Calculated properties

Within PBEsol, tetragonal Ta-Tl compound Ta3Tl (space group P4/mmm) is found to have a density of states within about 0.2 eV of the Fermi level of 0.517 states/eV per atom and a mean Fermi velocity of 3.788 10⁵ m/s.

tetragonal La-Zn-Sn compound La3Zn2Sn (space group P4/mmm) (same cell size and shape as La3Zn2Al) was studied in SG4, where its density of states within about 0.2 eV of the Fermi level equals 0.910 states/eV per atom.

trigonal ScGe2BiSe5 (space group P3m1) was studied in HSE12s, where its density of states within about 0.2 eV of the Fermi level equals 0.174 states/eV per atom.

Within HSE06, rhombohedral gallium aluminum germanide (GaAl2Ge) (space group R3m) is found to have a density of states within about 0.2 eV of the Fermi level of 0.228 states/eV per atom and a mean Fermi velocity of 11.83 10⁵ m/s.

LuCoIrGe2 (space group I-4m2) (-1.5% biaxial strain in the (001) plane) was studied in PBEsol, where its density of states within about 0.2 eV of the Fermi level equals 0.406 states/eV per atom, its energy relative to the unstrained cell equals 6.207 meV/atom and its mean in-plane stress, positive in tension equals -4.216 GPa.

Within r2SCAN, trigonal titanium sulfide (Ti2S) (space group P-3m1) is found to have a density of states within about 0.2 eV of the Fermi level of 0.418 states/eV per atom, a Drude plasma energy (along c) of 2.805 eV and a resistivity times mean free path, ρλ (along c) of 22.92 10⁻¹⁶ Ω m².

cubic Mg-Hf-Zn compound MgHfZn2 (space group Fm-3m) was studied in LDA, where its density of states within about 0.2 eV of the Fermi level equals 0.276 states/eV per atom and its mean Fermi velocity equals 6.131 10⁵ m/s.

La3CuGe3 (space group Imm2) (-3% biaxial strain in the (001) plane) was studied in PBEsol, where its density of states within about 0.2 eV of the Fermi level equals 0.766 states/eV per atom, its energy relative to the unstrained cell equals 19.38 meV/atom and its mean in-plane stress, positive in tension equals -4.536 GPa.

Within AM05+SOC, CaPdTe (space group P-6m2) (on the lattice of SrPdTe) is found to have a density of states within about 0.2 eV of the Fermi level of 0.257 states/eV per atom and a mean Fermi velocity of 4.017 10⁵ m/s.

orthorhombic Mg-Pt-Ni compound MgPt2Ni (space group Cmmm) (shear strain of +4.5% between the [010] and [100] directions) was studied in AM05, where its density of states within about 0.2 eV of the Fermi level equals 0.986 states/eV per atom, its mean Fermi velocity equals 3.555 10⁵ m/s, its largest spin moment on one atom equals 0.000 μB, its energy relative to the unstrained cell equals 9.913 meV/atom and its shear stress equals 5.126 GPa.

Within r2SCAN, rhombohedral Nb-V-Al compound Nb2V3Al (space group R-3m) is found to have a density of states within about 0.2 eV of the Fermi level of 1.000 states/eV per atom.

Within r2SCAN+rVV10, β-WB (space group Cmcm) (under uniaxial strain of -2.4% in the [010] direction) is found to have a density of states within about 0.2 eV of the Fermi level of 0.357 states/eV per atom and a mean Fermi velocity of 7.177 10⁵ m/s.

trigonal TaVCSe2 (space group P3m1) (+1.5% (11-20) biaxial strain, out-of-plane dimension fixed) was studied in rVV10, where its density of states within about 0.2 eV of the Fermi level equals 0.258 states/eV per atom, its energy relative to the unstrained cell equals 3.861 meV/atom and its mean in-plane stress, positive in tension equals 2.352 GPa.

tetragonal Mg-Sc-Cu-Zn compound Mg2Sc2Cu3Zn (space group P-4m2) was studied in SG4, where its density of states within about 0.2 eV of the Fermi level equals 0.633 states/eV per atom.

Within MS2, trigonal mercury phosphide (HgP2) (space group P-3m1) is found to have a density of states within about 0.2 eV of the Fermi level of 0.027 states/eV per atom.

Within mBEEF, hexagonal calcium yttrium sulfide (CaYS2) (space group P63/mmc) is found to have a density of states within about 0.2 eV of the Fermi level of 0.361 states/eV per atom.